Calculations on the etch step (*N)2(*NH)SiH + HF(g) → (*N)2(*NH)SiF + H2(g) (HF replacing H) on β-Si3N4(0001) with surface group densities of 6.0 nm⁻² for NH2 and 6.0 nm⁻² for NH (supercell cross-section 1.50 nm²) with RPBE//r²SCAN+rVV10 (remark: not checked against measurements) yield an adsorption energy before reaction (negative if bound) of -0.42 eV. Calculations on an O atom (in CH3O; bonded to C, and to Ti of the surface) of the adsorbed product of the step MeOH → OMe* + H* (MeOH dissociates at a bond to H) on clean TiN(100) surface (adsorption density 0.86 nm⁻²) with PBEsol ΔSCF on r²SCAN+rVV10 geometries (remark: its lab check passed, but had no case like this; the program warned about the relaxation's electronic state; the product may have lower forms) yield a core-level O 1s binding energy (from the Fermi level, calibrated to one measured line) of 531.22 eV. With HSE, we obtain for an O atom (bonded to 1 Hf at 2.09 Å and 3 In at 2.22 to 2.39 Å; 2.3 Å from the defect's centre; 2.1 Å into the amorphous In2O3 from the interface) at an O vacancy (charge +2; 2.6 Å into the amorphous In2O3 from the interface) in a stack of amorphous In2O3 with an amorphous HfO2 overlayer (remark: one small model of the interface; includes a wider rearrangement of the stack) an intrinsic-atomic-orbital (IAO) charge of O (ground state) of -0.80 e. Calculations on the cleavage of the Si–O bond by H3PO4 in water for the Si(OH)2F-OSi(OH)3 cluster model of SiO2 (no further explicit waters, etchant at 1 mol/L, associative path) with LC-ωPBE-D3(BJ)/SMD//B3LYP-D4 (remark: this method missed its lab check) yield a Gibbs energy of the product complex relative to the separated reactants (25 °C) of 17.1 kJ/mol. With RPBE on r²SCAN+rVV10 geometries, we obtain for a shorted capacitor of polar (Pca21) Hf0.5Zr0.5O2 (001) on Ti-ended TiN(111) and under Ta(110) (8 cation planes thick, ordered alloy, rock-salt TiN and bcc Ta strained to fit the film, abrupt single-domain model, polarization counted from cubic fluorite, at the bottom electrode) (remark: the same calculation in r2SCAN+rVV10 missed its lab check; includes any change in the interface's bonding) a change in the electron barrier on polarization switching (pointing away from the electrode minus toward it) of 0.54 eV. With r²SCAN+rVV10, we obtain for the reaction H2O(g) → O(surface) + H2(g) on initially bare ZrN(100), after adsorbing 7.2 O per nm² (0.84 nm² cell) (remark: not checked against measurements; a rebuilt layer, which a real surface needn't reach; the slab may be too thin) a mean reaction energy (from zero up to this coverage) of -1.88 eV. Calculations on the gas-phase oxidative addition RhCl3 + HBr → RhHBrCl3 with ωB97X-D3(BJ) (remark: a ground state's spin is unsure) yield a Hirshfeld charge on the Rh in the first reactant of 0.47 e. With LAK ΔSCF on r²SCAN geometries, we obtain for an O atom (neighbours Zn at 1.91 Å (which has 4 O), Zn at 1.92 Å (4 O), In at 2.09 Å (5 O), Zn at 2.11 Å (5 O); 3.36 Å from the defect) at an O vacancy holding one H (charge -1; as H on metal; the missing O was bonded to 3 In; nearest metals In at 1.9 Å, In at 2.0 Å, In at 2.7 Å, Zn at 3.0 Å and Zn at 3.1 Å) in amorphous indium zinc oxide with an atomic In:Zn ratio of 2:1 (remark: not checked against measurements; a learned potential made the glass; it may ionize in a larger cell; metals trap two of the electrons, and in HSE06 such forms are almost never as stable as charge +1; without the cell's charged background, about 0.2 eV higher per unit of positive charge) a core-level O 1s binding-energy shift (relative to its element's mean in the defect-free film) of -0.11 eV. Calculations on AlI3 on Al-terminated Al3Ta(110) with a preadsorbed CH3O density of 8.6 × 10¹⁴ cm⁻² (cell cross-section 1.4 nm^2) with rev-vdW-DF2 (remark: an adsorbed state may be short-lived; the layer has a lower arrangement that the search missed) yield a net Bader charge on the adsorbate of -0.10 e, a work function change on adsorption of 0.82 eV and a highest harmonic wavenumber of the adsorbate of 378 cm-1. Calculations on the aqueous conversion of [Ba(H2PO4)(H2O)8]⁺ (capped square antiprismatic, singlet, ligand bound by 1 phosphoryl O, protonated at phosphoryl O ×2) to [Ba(H2PO4)(H2O)7]⁺ (dodecahedral, singlet, ligand bound by 1 phosphoryl OH, protonated at coordinated phosphoryl O and phosphoryl O) (balanced by liquid water; ligand, in any protonation state: phosphate) with ωB97M-V/SMD//B3LYP-D4 with no outer waters (remark: not checked against measurements) yield a standard Gibbs energy change at 25 °C of -7.3 kJ/mol. Calculations on Sb_As substitutional defect in the As core of a 60° full dislocation in gallium(III) arsenide (F-43m) (Burgers vector 1/2⟨110⟩, line along ⟨110⟩, glide plane (111), core structure: glide set, with a 5/7 ring and a single period, one defect per 16.0 Å of line) with r²SCAN (remark: this method missed its lab check in Si) yield a binding energy to the dislocation (positive if they attract, Fermi level 0.16 eV above the valence band) of 0.44 eV and a binding energy to the dislocation (positive if they attract, Fermi level 0.72 eV above the valence band) of 0.38 eV. With HSE, we obtain for Co on Al's site in Ga7AlAs8 (F-43m) (an ordered alloy) (remark: spin-orbit coupling matters here, and is left out; may be too deep; less sure for a partly filled d or f shell; this method missed its lab check) a transition level above valence band (0/-1) of 0.18 eV and a transition level below conduction band (0/-1) of 1.30 eV. Calculations on the reaction PH* → H* + P* on Mo/Si-terminated tetragonal MoSi2(110) with RPBE//rev-vdW-DF2 (remark: the saddle is mainly another motion than the bond's breaking) yield an activation barrier from the adsorbed reactant of 0.18 eV. With r²SCAN+rVV10//rev-vdW-DF2, we obtain for the reaction 5 Ta(CH3)3Cl2(g) + 7/2 H2(g) + 6 NH3(g) → Ta5N6(s) + 15 CH4(g) + 10 HCl(g) (remark: this method missed its lab check, putting depositions too far uphill) an electronic reaction energy of -13.04 eV, a reaction free energy with each gas at 1 bar (200 °C) of -18.08 eV, a reaction free energy with each gas at 1 bar (300 °C) of -18.99 eV and a reaction free energy with each gas at 1 bar (400 °C) of -19.88 eV. With optB86b-vdW, we obtain for a bilayer of SnSSe (S-Sn-Se from the bottom) sliding from AbC AbC to AbC BcA stacking (site order: bottom to top, uppercase = anion) (remark: not checked against measurements; sensitive to the choice of valence shells) an interlayer binding energy (in AbC AbC stacking) of 20.73 meV/Å², a sliding barrier (out of AbC AbC stacking) of 32.00 meV per unit cell, a sliding barrier per area (out of AbC AbC stacking) of 2.627 meV/Å², a sliding barrier (out of AbC BcA stacking) of 7.56 meV per unit cell and a peak interlayer shear stress (out of AbC AbC stacking) of 502 MPa. Calculations on NF3 on clean monoclinic HfO2(001) (adsorbed without dissociation, 0.95/nm²) with r²SCAN+rVV10 (remark: not checked against measurements; the surface is metastable, as it has a lower form; at best metastable, as a reacted form is lower in r2SCAN+rVV10) yield an adsorption energy (negative if bound) of -0.51 eV. Calculations on the reaction CH3Br* → CH3* + Br* on Sc/Si-terminated ScSi(010) (axes c < a < b) with optB88-vdW//rev-vdW-DF2 (remark: not checked against measurements) yield a reaction energy (each species adsorbed separately) of -2.67 eV. With r²SCAN with half a core hole, we obtain for an O atom (neighbours Zn at 1.95 Å (which has 4 O), Zn at 2.00 Å (5 O), In at 2.20 Å (6 O), In at 2.35 Å (6 O)) in amorphous indium zinc oxide with an atomic In:Zn ratio of 1:1 (quenched, defect-free, sample ID 6, 1 eV broadening applied, energy calibrant: measured ZnO peak) (remark: not checked against measurements; a learned potential made the glass) a peak cross-section of the O K-edge absorption (1st of 3 peaks) of 1.22 Mb, a peak cross-section of the O K-edge absorption (2nd of 3 peaks) of 0.74 Mb and a peak cross-section of the O K-edge absorption (3rd of 3 peaks) of 0.59 Mb. With HSE06 ΔSCF on r²SCAN+rVV10 geometries, we obtain for an O atom (in a molecule with no bond to the surface; bonded to C and Hf; one of 4 alike) of intact adsorbed Hf(OMe)4 on α-cristobalite SiO2(101) slab terminated by 2.4 Me3SiO and 2.4 OH groups per nm² of surface (adsorption density 0.61 nm⁻²) (remark: its lab check passed, but had no case like this; one of several forms of this termination) a core-level O 1s binding energy (from the vacuum level of the adsorbate-free surface, calibrated to one measured line) of 536.43 eV and a core-level O 1s binding-energy shift (relative to the substrate's own line) of -0.80 eV. With HSE, we obtain for the Pt-O pair (Pt_Si–O_i) in silicon (N↑ − N↓ equivalent to 1 μB at q = +1 and 0 μB at q = 0) (remark: from an extrapolated curve; such barriers missed their lab check, and real ones can be far lower) a classical capture barrier from the configuration-coordinate curves (electron capture at charge +1) of 1.29 eV. Calculations on a Zn atom (bonded to 4 O at 1.94 to 2.21 Å) in amorphous indium zinc oxide with an atomic In:Zn ratio of 1:5 (defect-free, melt-quenched sample 4) with r²SCAN (remark: such values missed their lab check; a learned potential made the glass; the sign means little, as η is near 1) yield a quadrupole coupling C_Q of ⁶⁷Zn of 13.9 MHz and a field-gradient asymmetry η of 0.98. With RPBE on rescaled rev-vdW-DF2 geometries, we obtain for outward diffusion of B at the Al-terminated θ-CuAl2(001) surface (1.4 B atoms/nm², from its most stable site 2.15 to 5 Å deep to that up to 2.15 Å deep) (remark: not checked against measurements) an overall barrier (without zero-point energy) of 0.57 eV. Calculations on a Zn atom (bonded to 3 O and 1 H; to 4 O without the defect; 1.71 Å from the defect) at an O vacancy holding one H (charge +1; as H on metal; the missing O was bonded to 1 In and 3 Zn; nearest metals Zn at 1.7 Å, Zn at 2.0 Å, Zn at 2.3 Å, In at 2.8 Å and In at 3.1 Å) in amorphous In-Zn oxide (In:Zn = 1:2) with LAK on r²SCAN geometries (remark: such values missed their lab check; a learned potential made the glass; includes a lasting rearrangement of the glass) yield a quadrupole coupling C_Q of ⁶⁷Zn of 14.2 MHz. With PBEsol ΔSCF on r²SCAN+rVV10 geometries, we obtain for a C atom (in C4H10AlO; bonded to 3 H and C; 3.2 Å above the adsorbate-free surface's top heavy atom) of reacted AlMe2(OiPr) (split into C4H10AlO (on Ga and O) and CH3 (on Ga)) on bare (010) β-Ga2O3 (adsorption density 0.73 nm⁻²) (remark: not checked against measurements; the surface is metastable, as it has a lower form; other products may be lower) a core-level C 1s binding-energy shift (relative to C bonded to 3 H and C in gaseous AlMe2(OiPr)) of -0.37 eV. Calculations on the gas-phase dissociative ionization e⁻ + HNMe2 → NMe2⁺ (rearranged) + H + 2 e⁻ (parent molecule: dimethylamine) with r²SCAN-D4//ωB97X-D3(BJ) yield a thermochemical threshold energy at 0 K of 9.68 eV. Calculations on dissolved Os in Ni3Si (Pm-3m) (rich limits set by the pure elements or spontaneous vacancies, ignoring other compounds) with optB86b-vdW on r²SCAN geometries (remark: the same calculation in r2SCAN missed its lab check) yield an equilibrium activation energy of diffusion by Ni vacancies, from its most stable site (Ni-rich) of 2.69 eV and an equilibrium activation energy of diffusion by Ni vacancies, from its most stable site (Si-rich) of 2.02 eV. Calculations on Ge at the coincidence interface of Rh(111) with Al-terminated α-Al2O3(0001) (one solute atom per 0.75 nm², matched at 3:1 surface cells, rotated by 30°, Al2O3 strained by -2.2% and -2.2%) with RPBE (remark: not checked against measurements; an idealized interface, with no sites tried inside the Al2O3; the cell's two interfaces act on each other across the thin layer) yield a segregation energy from a substitutional site in bulk Rh (negative if bound) (most stable site) of -0.30 eV. With PBEsol molecular dynamics, we obtain for one impact of a neutral 35 eV Ar atom on GaN(0001) partially Cl-terminated, 3 Cl to every 4 top-layer Ga (0° incidence, line of flight 1.42 Å from Cl located 1.8 Å above the top and 0.16 Å from Ga located 0.1 Å under the top, surface temperature 0 K) (remark: not checked against measurements; one trajectory, not a mean) a number of the slab's bonds left broken (between the atoms that remain, after relaxing) of 3 and a number of new bonds in the slab (between the atoms that remain, after relaxing) of 2. Calculations on an additional Cl atom in a-Ir45Ta55 (in one cell, at the most stable site, with nearby atoms Ta 2.47, Ta 2.53, Ta 2.55, Ir 2.65, Ta 2.70 Å away) with r²SCAN (remark: a most stable site has a host atom moved to another place, and a lower one may have been missed; a learned potential made the glass) yield a vibrational frequency of Cl in the fixed host (lowest of three modes) of 208 cm⁻¹, a vibrational frequency of Cl in the fixed host (middle of three modes) of 233 cm⁻¹ and a vibrational frequency of Cl in the fixed host (highest of three modes) of 270 cm⁻¹. With PBEsol on r²SCAN+rVV10 geometries, we obtain for a (110) superlattice of perovskite BaTiO3 and BaZrO3 (2 and 2 cation planes in turn, stress-free, space group Pma2, pseudocubic axes a ≤ b) (remark: not checked against measurements) a mean Born effective charge of Zr along a of 6.55 e, a mean Born effective charge of Zr along b of 6.55 e, a mean Born effective charge of Zr along c of 6.12 e, a mean Born effective charge of O along a of -3.06 e, a mean Born effective charge of O along b of -3.06 e and a mean Born effective charge of O along c of -2.79 e. Calculations on the Ta-vacancy pair (Ta_Zr–V_O) in monoclinic zirconium oxide (charge 0, spin 1/2, on the O site with 4 Zr at a mean 2.21 Å, about C1 symmetry, nucleus: Zr with 6 O at 2.04 to 2.31 Å, 3.32 Å from the atom with the most spin) with DD-PBE0 on HSE06 geometries (remark: hardly checked against measurements for such a metal; the isotropic part is numerically unsure by about 3 MHz; the isotropic part lacks core polarization) yield an isotropic ⁹¹Zr hyperfine coupling a of 8.03 MHz. With a mean-field microkinetic model on r²SCAN+rVV10//rev-vdW-DF2 (worse than guessing on published processes), we obtain for thermal ALD of rhodium on the (100) surface of Rh from (methylcyclopentadienyl)(1,3-cyclohexadiene)rhodium and then H2 (doses: 10 Pa for 2 s then 100 Pa for 10 s, with 5 s purges, chd: 1,3-cyclohexadiene) (remark: this model missed its lab check; the model has no sink for the precursor's carbon, so any that stays limits growth; self-limited growth) a net Rh growth per cycle (100 °C) of 0.34 atoms/nm², a net Rh growth per cycle (300 °C) of 1.1 atoms/nm² and a net Rh growth per cycle (400 °C) of 1.3 atoms/nm².